First-principles data

ScZrFe4 in F-43m, (100) surface
functional: DFT-r2SCAN
surface formation energy: 2.3 J/m^2

(10-14) HfTiCN surface in R3m
functional: DFT-r2SCAN
surface formation energy: 1.6 J/m^2

SnO(SO$_{4}$) in Pnna, (100)-oriented surface
functional: DFT-r2SCAN
surface formation energy: 0.7 J/m^2

(110) cubic antiperovskite Mg$_{3}$SbN surface
functional: DFT-r2SCAN
surface formation energy: 1.1 J/m^2

(02-21) LiSn$_{4}$Se$_{8}$ surface in R-3m
functional: DFT-r2SCAN
surface formation energy: 0.3 J/m^2

(011) GdCu$_{2}$O$_{4}$ surface in C2/c
functional: DFT-r2SCAN
remark: may be polar
surface formation energy: 1.5 J/m^2

La2Ir5Ga2 in R-3m, (01-18) surface
functional: DFT-r2SCAN
surface formation energy: 1.7 J/m^2

(101) Nb$_{2}$Co$_{2}$AlSb surface in P-4m2, spin polarization neglected
functional: DFT-r2SCAN
remark: may be polar
surface formation energy: 2.1 J/m^2

CuIr2O6 in P321, (11-20) surface
functional: DFT-r2SCAN
surface formation energy: 1.6 J/m^2

(010) TiGeSe$_{3}$ surface in Fddd
functional: r2SCAN+rVV10
surface formation energy: 0.3 J/m^2

AgInTe2 in I-42d, (102) surface
functional: DFT-r2SCAN
surface formation energy: 0.3 J/m^2

(110) Sc$_{2}$NbN$_{3}$ surface in I4/mmm
functional: DFT-r2SCAN
surface formation energy: 1.4 J/m^2

(10-3) CuAl$_{3}$PN$_{5}$ surface in P2$_{1}$
functional: DFT-r2SCAN
surface formation energy: 2.0 J/m^2

(001) Cs$_{2}$Cd$_{3}$Te$_{4}$ surface in Ibam
functional: DFT-r2SCAN
remark: may be polar
surface formation energy: 0.6 J/m^2

(111) IrSn$_{2}$ surface in Cmce
functional: DFT-r2SCAN
surface formation energy: 1.0 J/m^2

CsScZr3N5 in R3m, (0001) surface
functional: r2SCAN+rVV10
surface formation energy: 0.3 J/m^2